With rev-vdW-DF2, we obtain for an atomically thin sheet of monoclinic BiGe2Sb3Te8 in #6 (1-layer) (remark: doubtful) a VBM depth below vacuum of 5.3 eV. With PBEsol, we obtain for an atomically thin sheet of GeSSe (remark: doubtful) a VBM depth below vacuum of 5.9 eV. Calculations on the (110) facet of cubic MoCoSi (molybdenum cobalt silicide) in #216 (7.8 Å thick) with PBE yield a VBM depth below vacuum of 4.8 eV. As measured, the (110) surface of InSb (F-43m) has an ionisation energy of 4.77 eV (single crystal, (110) face, photoelectric threshold). With RPBE, we obtain for a (110)-oriented zinc-blende indium(III) antimonide surface in #216 (4.6 Å thick) a VBM depth below vacuum of 4.5 eV. Calculations on a (11-20)-oriented film of ZnSe (zinc(II) selenide) (~8 Å thick, outermost Se replaced by Te) with PBE+D3(BJ) yield a VBM depth below vacuum of 5.6 eV. With revPBE, we obtain for the (010) facet of orthorhombic Mg2CdO3 (magnesium cadmium oxide) in #71 (4.5 Å thick) a VBM depth below vacuum of 4.8 eV. Experiment gives GaSe (phase not stated) an ionisation energy of 5.4 eV. With PBE+D4, we obtain for an atomically thin sheet of 4H-gallium(II) selenide (2 ML) a VBM depth below vacuum of 5.4 eV. Calculations on a (11-20)-oriented trigonal CGe6Si surface in #156 (7.7 Å thick) with PBE yield a VBM depth below vacuum of 4.4 eV. Calculations on an atomically thin sheet of Br4CdCl2Ge with HSEsol yield a VBM depth below vacuum of 8.0 eV. Calculations on the (010) facet of monoclinic LaLuO3 (lanthanum lutetium oxide) in #11 (7.5 Å thick) with HSE06@PBE (remark: doubtful: the cells may differ in a second way, such as a distortion that only some of them made, so their differences needn't come from the stated change) yield a VBM depth below vacuum of 5.7 eV. With PBE+D3, we obtain for an atomically thin sheet of InGaS2 (indium gallium sulfide) (remark: doubtful) a VBM depth below vacuum of 6.6 eV. With HSEsol, we obtain for a (11-20)-oriented trigonal GeSi5 surface in #156 (3.9 Å layer with hydrogen surface passivation) a VBM depth below vacuum of 5.6 eV. Calculations on the (010) facet of monoclinic SrSnO2 (strontium tin oxide) in #11 (6.6 Å thick) with HSE06@PBE yield a VBM depth below vacuum of 4.6 eV. With rSCAN, we obtain for an atomically thin sheet of monoclinic YCl3 (yttrium(III) chloride) in #12 (1-layer) a VBM depth below vacuum of 8.8 eV. Calculations on the (100) facet of monoclinic InScO3 (indium scandium oxide) in #12 (11.5 Å thick) with PBEsol yield a VBM depth below vacuum of 6.2 eV. Calculations on a sheet of Ga2SeS in R3m (3 layers) with r2SCAN+rVV10 (remark: doubtful) yield a VBM depth below vacuum of 5.5 eV. Calculations on a (110)-oriented tetragonal Pb2SSe surface in #123 (12.0 Å thick) with PBE yield a VBM depth below vacuum of 4.3 eV. With AM05, we obtain for the (110) facet of cubic ZrNF (zirconium nitride fluoride) in #216 (5.5 Å thick) a VBM depth below vacuum of 4.6 eV. With rev-vdW-DF2, we obtain for an atomically thin sheet of monoclinic AsFe2PSe6 in #8 (1-layer) (remark: doubtful) a VBM depth below vacuum of 5.3 eV. Calculations on the (11-20) facet of trigonal MgCdS2 (magnesium cadmium sulfide) in #156 (10.2 Å thick) with PBE+D3 yield a VBM depth below vacuum of 6.2 eV. With revPBE, we obtain for an atomically thin sheet of AsBi2SbSe3Te3 (remark: doubtful) a VBM depth below vacuum of 5.4 eV. Calculations on an atomically thin sheet of CdPb2Br6 (cadmium lead bromide) with vdW-DF-cx yield a VBM depth below vacuum of 6.7 eV. Calculations on the (010) surface of SnGeSeTe in R3m (4.2 Å film) with PBEsol yield a VBM depth below vacuum of 4.7 eV. With r2SCAN, we obtain for the (111) surface of K2Te in Fm-3m (4.8 Å film) a VBM depth below vacuum of 3.5 eV. Calculations on the (11-20) surface of InGa2AsSb2 in P3m1 (4.4 Å film) with PBE yield a VBM depth below vacuum of 5.0 eV. Calculations on the (001) facet of orthorhombic CsI3 (cesium triiodide) in #62 (10.5 Å thick) with r2SCAN yield a VBM depth below vacuum of 6.2 eV. Calculations on the (110) facet of tetragonal NaAgO (sodium silver oxide) in #139 (19.9 Å thick) with PBEsol yield a VBM depth below vacuum of 4.0 eV. Calculations on an atomically thin sheet of monoclinic YBr3 (yttrium(III) bromide) in #12 (2 ML) with HSE06@PBE yield a VBM depth below vacuum of 8.2 eV. With r2SCAN, we obtain for a (100)-oriented tetragonal Cl2MgNa4Te2 surface in #139 (8.8 Å thick) a VBM depth below vacuum of 4.6 eV. In the lab, CdTe (phase not stated) shows an ionisation energy of 5.78 eV (p-type, quoted as hole affinity). With PBE, we obtain for a (11-20)-oriented hexagonal cadmium telluride surface (7.0 Å thick) a VBM depth below vacuum of 5.5 eV. With PBEsol, we obtain for the (010) facet of orthorhombic SrCl2 (strontium chloride) in #58 (13.3 Å thick) a VBM depth below vacuum of 7.5 eV. Calculations on an atomically thin sheet of monoclinic AsBrSb4Te4 in #8 (2 ML) with PBE+D3(BJ) (remark: doubtful) yield a VBM depth below vacuum of 5.2 eV.